Simulation summary

* trigonal mercury zinc oxide (HgZn$_{2}$O$_{3}$) [No. 156]: GGA-PBE density ρ 7.448 g cm⁻³, average nearest-neighbor distance 2.025 Å, lattice constant a 3.352 Å, c lattice constant 8.692 Å, average Hg-site bond length (4 nearest neighbors) 2.276 Å
* trigonal calcium tin lead chloride (CaSnPbCl$_{6}$) [No. 149]: GGA-PBEsol density ρ 3.653 g cm⁻³, average nearest-neighbor distance 2.767 Å, lattice constant a 7.079 Å, c lattice constant 6.061 Å, average Ca-site bond length (6 nearest neighbors) 2.743 Å
* Cd2Bi [P6/mmm]: GGA-PBE density ρ 8.898 g cm⁻³, average nearest-neighbor distance 3.093 Å, lattice constant a 5.053 Å, c lattice constant 3.661 Å, average Cd-site bond length (11 nearest neighbors) 3.340 Å
* monoclinic ordered Hf$_{0.25}$Zr$_{0.75}$Se$_{2}$ [No. 6]: GGA-PBEsol density ρ 6.655 g cm⁻³, average nearest-neighbor distance 2.683 Å, lattice constant a 6.851 Å, cell length b 3.861 Å, c lattice constant 10.23 Å, β angle of the conventional unit cell 90.02 degrees
* orthorhombic lanthanum cadmium germanide (La$_{2}$CdGe) [No. 38]: GGA-PBE density ρ 6.523 g cm⁻³, average nearest-neighbor distance 3.030 Å, lattice constant a 4.418 Å, cell length b 4.544 Å, c lattice constant 11.74 Å, average Ge-site bond length (2 nearest neighbors) 2.837 Å
* tetragonal indium gallium aluminum arsenide (In$_{2}$Ga$_{2}$Al$_{3}$As$_{7}$) [No. 119]: GGA-PBEsol density ρ 4.765 g cm⁻³, average nearest-neighbor distance 2.487 Å, lattice constant a 4.095 Å, c lattice constant 40.51 Å, average As-site bond length (4 nearest neighbors) 2.508 Å
* monoclinic cadmium tin aluminum oxide (CdSnAl$_{4}$O$_{8}$) [No. 12]: GGA-PBEsol density ρ 4.990 g cm⁻³, average nearest-neighbor distance 1.906 Å, lattice constant a 10.31 Å, cell length b 6.216 Å, c lattice constant 5.828 Å, β angle of the conventional unit cell 123.6 degrees
* monoclinic MnFeSb$_{2}$O$_{6}$ [No. 8]: GGA-PBE density ρ 5.506 g cm⁻³, average nearest-neighbor distance 1.955 Å, lattice constant a 5.755 Å, cell length b 5.633 Å, c lattice constant 8.392 Å, β angle of the conventional unit cell 93.32 degrees
* rhombohedral Ti$_{5}$SiN$_{8}$ [No. 166]: GGA-PBE density ρ 4.248 g cm⁻³, average nearest-neighbor distance 1.955 Å, lattice constant a 5.980 Å, c lattice constant 14.37 Å, mean first-shell distance at the Ti site 2.024 Å
* trigonal platinum nickel hafnium silicide (PtNi$_{3}$HfSi) [No. 156]: GGA-PBEsol density ρ 12.07 g cm⁻³, average nearest-neighbor distance 2.407 Å, lattice constant a 4.205 Å, c lattice constant 10.38 Å, mean first-shell distance at the Hf site 2.622 Å
* orthorhombic intermetallic ZrV$_{2}$W$_{3}$ [No. 65]: DFT-LDA density ρ 13.56 g cm⁻³, average nearest-neighbor distance 2.592 Å, lattice constant a 3.092 Å, cell length b 4.494 Å, c lattice constant 13.12 Å, average Zr-site bond length (14 nearest neighbors) 3.001 Å
* Mg2CdZn5Te8 [R3m]: GGA-PBE density ρ 4.963 g cm⁻³, average nearest-neighbor distance 2.709 Å, lattice constant a 4.457 Å, c lattice constant 88.01 Å, average Te-site bond length (4 nearest neighbors) 2.738 Å
* FeMnB2 [Amm2]: GGA-PBE density ρ 6.720 g cm⁻³, average nearest-neighbor distance 1.979 Å, lattice constant a 2.950 Å, cell length b 2.941 Å, c lattice constant 7.544 Å, average Mn-site bond length (7 nearest neighbors) 2.161 Å
* tetragonal yttrium indium nitride (YInN$_{2}$) [No. 123]: GGA-PBE density ρ 6.853 g cm⁻³, average nearest-neighbor distance 2.412 Å, lattice constant a 3.411 Å, c lattice constant 4.825 Å, average Y-site bond length (6 nearest neighbors) 2.412 Å
* SiGe5P8 [Pm]: GGA-PBE density ρ 3.256 g cm⁻³, average nearest-neighbor distance 2.329 Å, lattice constant a 9.880 Å, cell length b 3.801 Å, c lattice constant 9.948 Å, β angle of the conventional unit cell 119.3 degrees
* trigonal yttrium scandium aluminum nitride (YScAlN$_{3}$) [No. 156]: r²SCAN density ρ 4.915 g cm⁻³, average nearest-neighbor distance 2.221 Å, lattice constant a 3.194 Å, c lattice constant 7.759 Å, average Al-site bond length (6 nearest neighbors) 2.155 Å
* trigonal scandium copper indium oxide (ScCu$_{2}$InO$_{4}$) [No. 149]: GGA-PBEsol density ρ 5.523 g cm⁻³, average nearest-neighbor distance 1.902 Å, lattice constant a 5.652 Å, c lattice constant 11.44 Å, average In-site bond length (6 nearest neighbors) 2.182 Å
* trigonal tungsten tin sulfide (WSn$_{2}$S$_{6}$) [No. 164]: rVV10 density ρ 5.167 g cm⁻³, average nearest-neighbor distance 2.558 Å, lattice constant a 3.603 Å, c lattice constant 17.54 Å, average W-site bond length (6 nearest neighbors) 2.504 Å
* orthorhombic ordered In$_{0.75}$Al$_{0.25}$Sb [No. 25]: GGA-PBE density ρ 5.117 g cm⁻³, average nearest-neighbor distance 2.787 Å, lattice constant a 4.618 Å, cell length b 9.250 Å, c lattice constant 6.521 Å, average Sb-site bond length (4 nearest neighbors) 2.830 Å
* rhombohedral lutetium gallium aluminum oxide (LuGa$_{2}$AlO$_{6}$) [No. 146]: GGA-PBEsol density ρ 7.083 g cm⁻³, average nearest-neighbor distance 1.941 Å, lattice constant a 5.091 Å, c lattice constant 13.70 Å, average Lu-site bond length (6 nearest neighbors) 2.190 Å
* orthorhombic TiSi$_{3}$C$_{4}$ [No. 25]: rev-vdW-DF2 density ρ 3.025 g cm⁻³, average nearest-neighbor distance 1.742 Å, lattice constant a 3.189 Å, cell length b 5.368 Å, c lattice constant 5.778 Å, average Ti-site bond length (3 nearest neighbors) 1.959 Å
* tetragonal lithium tantalum vanadium oxide (Li$_{2}$TaVO$_{6}$) [No. 83]: GGA-PBE density ρ 5.316 g cm⁻³, average nearest-neighbor distance 1.987 Å, lattice constant a 5.260 Å, c lattice constant 3.858 Å, average V-site bond length (6 nearest neighbors) 1.895 Å
* rhombohedral InBAs$_{2}$ [No. 160]: r²SCAN density ρ 5.502 g cm⁻³, average nearest-neighbor distance 2.231 Å, lattice constant a 3.838 Å, c lattice constant 19.55 Å, average In-site bond length (4 nearest neighbors) 2.551 Å
* monoclinic rubidium gallium phosphide (Rb$_{3}$GaP$_{2}$) [No. 15]: GGA-PBE density ρ 2.549 g cm⁻³, average nearest-neighbor distance 2.817 Å, lattice constant a 13.62 Å, cell length b 9.266 Å, c lattice constant 8.313 Å, β angle of the conventional unit cell 105.4 degrees
* monoclinic zinc copper gallium oxide (Zn$_{4}$CuGaO$_{6}$) [No. 10]: GGA-PBEsol density ρ 6.869 g cm⁻³, average nearest-neighbor distance 2.023 Å, lattice constant a 5.274 Å, cell length b 3.049 Å, c lattice constant 7.400 Å, β angle of the conventional unit cell 94.38 degrees
* orthorhombic ordered Ga$_{0.5}$In$_{0.5}$ZrN$_{2}$ [No. 65]: GGA-PBEsol density ρ 7.433 g cm⁻³, average nearest-neighbor distance 2.235 Å, lattice constant a 6.411 Å, cell length b 9.206 Å, c lattice constant 3.203 Å, average Ga-site bond length (6 nearest neighbors) 2.203 Å
* orthorhombic Zr$_{2}$N$_{2}$S [No. 71]: GGA-PBEsol density ρ 4.817 g cm⁻³, average nearest-neighbor distance 2.236 Å, lattice constant a 3.530 Å, cell length b 4.125 Å, c lattice constant 11.48 Å, average Zr-site bond length (4 nearest neighbors) 2.136 Å
* AgZr2 [I4/mmm]: GGA-PBE density ρ 7.480 g cm⁻³, average nearest-neighbor distance 3.042 Å, lattice constant a 3.256 Å, c lattice constant 12.16 Å, shortest interatomic distance involving Ag 3.042 Å; vs lab value: a = 3.246, c = 12.004 Å (MoSi2 type)
* rhombohedral ordered Hg$_{0.5}$Cd$_{0.5}$S$_{0.5}$Te$_{0.5}$ [No. 160]: r²SCAN density ρ 6.464 g cm⁻³, average nearest-neighbor distance 2.638 Å, lattice constant a 4.408 Å, c lattice constant 21.65 Å, average Cd-site bond length (4 nearest neighbors) 2.685 Å
* PbHgTe2 [R-3m]: GGA-PBE density ρ 8.629 g cm⁻³, average nearest-neighbor distance 3.142 Å, lattice constant a 4.503 Å, c lattice constant 21.79 Å, average Hg-site bond length (6 nearest neighbors) 3.112 Å
* GeCoSi [F-43m]: GGA-PBEsol density ρ 6.555 g cm⁻³, average nearest-neighbor distance 2.359 Å, lattice constant a 5.449 Å, average Ge-site bond length (4 nearest neighbors) 2.359 Å
* rhombohedral Sc$_{2}$Se$_{2}$Te [No. 166]: rVV10 density ρ 4.635 g cm⁻³, average nearest-neighbor distance 2.725 Å, lattice constant a 4.012 Å, c lattice constant 28.95 Å, average Sc-site bond length (6 nearest neighbors) 2.853 Å